First-principles data

When Ca2GeO4 (Ama2) is calculated with PBEsol, the lowest optical phonon at the zone centre (negative if imaginary) is 58.82 cm⁻¹, the mean electronic relative permittivity is 3.576 and the long-wavelength refractive index (mean over directions) is 1.891.
We ran PET-MAD-S 1.6+D3(BJ) (machine-learned potential) on ZnAl2Se4 (I-42m) and found that its lowest optical phonon at the zone centre (negative if imaginary) is 91.47 cm⁻¹.
We ran vdW-DF3-opt1 on HfSe (I4_1md) and found that its lowest optical phonon at the zone centre (negative if imaginary) is 106.5 cm⁻¹.
When HgZnSeS (Cc) (+2.4% uniaxial strain along [010]) is calculated with MACE-MPA-0 (machine-learned potential), the lowest optical phonon at the zone centre (negative if imaginary) is 34.20 cm⁻¹.
We ran r²SCAN on Mo2WRu3Ni6 (C2/m) (ε_biax = -3.6% in the (001) plane, all other strains zero) and found that its lowest optical phonon at the zone centre (negative if imaginary) is 97.35 cm⁻¹.
When AuInO2 (R-3m) is calculated with PBEsol, the lowest optical phonon at the zone centre (negative if imaginary) is 95.91 cm⁻¹.
We ran PBEsol on BaSr2CaSe4 (Cmmm) ((010) in-plane biaxial strain of +0.75%) and found that its lowest optical phonon at the zone centre (negative if imaginary) is 62.52 cm⁻¹, its mean electronic relative permittivity is 5.553 and its long-wavelength refractive index (mean over directions) is 2.356.
We ran rVV10 on Ge3S2Se4 (P-3m1) and found that its lowest optical phonon at the zone centre (negative if imaginary) is 19.75 cm⁻¹.
When Sr2AuAs (R-3m) is calculated with PBEsol, the lowest optical phonon at the zone centre (negative if imaginary) is 62.56 cm⁻¹.
When TlPF6 (R-3m) is calculated with r²SCAN, the lowest optical phonon at the zone centre (negative if imaginary) is -41.73 cm⁻¹, the mean electronic relative permittivity is 2.224, the long-wavelength refractive index (mean over directions) is 1.491 and the birefringence (extraordinary less ordinary index) is 0.028.
When C49 ZrSi2 ((001) in-plane biaxial strain of -1%) is calculated with r²SCAN, the lowest optical phonon at the zone centre (negative if imaginary) is 157.0 cm⁻¹.
We ran PET-OMAD-S+D3(BJ) (machine-learned potential) on HfZrSnS6 (R3) (at 2 GPa) and found that its lowest optical phonon at the zone centre (negative if imaginary) is 59.04 cm⁻¹.
We ran PBEsol on CsNa2Sb (R-3m) and found that its lowest optical phonon at the zone centre (negative if imaginary) is 34.13 cm⁻¹.
We ran r²SCAN on cubic SrFeO3 ((110) in-plane biaxial strain of -3%) and found that its lowest optical phonon at the zone centre (negative if imaginary) is 164.1 cm⁻¹.
We ran PET-OMAD-S (machine-learned potential) on Mg3PBr3 (Pm-3m) and found that its lowest optical phonon at the zone centre (negative if imaginary) is 61.23 cm⁻¹.
When Mg3N2 (R-3c) (at 8 GPa) is calculated with PBEsol, the lowest optical phonon at the zone centre (negative if imaginary) is 229.3 cm⁻¹, the mean lattice thermal conductivity at 300 K is 19.21 W/(m K), the lattice thermal conductivity across the c axis at 300 K is 18.71 W/(m K), the lattice thermal conductivity along the c axis at 300 K is 20.21 W/(m K) and the mean lattice thermal conductivity at 300 K with a single isotope of each element is 20.08 W/(m K).
We ran HSE06 on MgCd2ZnO4 (R3m) and found that its lowest optical phonon at the zone centre (negative if imaginary) is 38.07 cm⁻¹.
When LaAuZn (P-6m2) is calculated with r²SCAN, the lowest optical phonon at the zone centre (negative if imaginary) is 87.91 cm⁻¹.
We ran PET-MAD-S 1.6+D3(BJ) (machine-learned potential) on CdHg2Zn3Te6 (P3m1) and found that its lowest optical phonon at the zone centre (negative if imaginary) is 18.35 cm⁻¹, its mean lattice thermal conductivity at 300 K is 1.626 W/(m K), its lattice thermal conductivity across the c axis at 300 K is 2.003 W/(m K), its lattice thermal conductivity along the c axis at 300 K is 0.872 W/(m K) and its mean lattice thermal conductivity at 300 K with a single isotope of each element is 1.666 W/(m K).
We ran PBEsol on Ga2AlP2Sb (I-4m2) (at 3 GPa) and found that its lowest optical phonon at the zone centre (negative if imaginary) is 61.53 cm⁻¹, its mean lattice thermal conductivity at 300 K is 18.54 W/(m K), its lattice thermal conductivity across the c axis at 300 K is 21.59 W/(m K) and its mean lattice thermal conductivity at 300 K with a single isotope of each element is 18.84 W/(m K).
We ran r²SCAN on ZrSn3S7Se (R3m) and found that its lowest optical phonon at the zone centre (negative if imaginary) is 30.66 cm⁻¹, its mean lattice thermal conductivity at 300 K is 1.973 W/(m K), its lattice thermal conductivity across the c axis at 300 K is 1.904 W/(m K), its lattice thermal conductivity along the c axis at 300 K is 2.110 W/(m K) and its mean lattice thermal conductivity at 300 K with a single isotope of each element is 1.986 W/(m K).
We ran PET-MAD-S 1.6 (machine-learned potential) on Ca2PdIn (P4/mmm) and found that its lowest optical phonon at the zone centre (negative if imaginary) is 73.58 cm⁻¹.
We ran HSE06 on Mg2Sc2Ni (I4/mmm) ((001) in-plane biaxial strain of -2%) and found that its lowest optical phonon at the zone centre (negative if imaginary) is 116.2 cm⁻¹.
We ran LDA on SrO (P6_3/mmc) (fixed BaO cell) and found that its lowest optical phonon at the zone centre (negative if imaginary) is -43.80 cm⁻¹.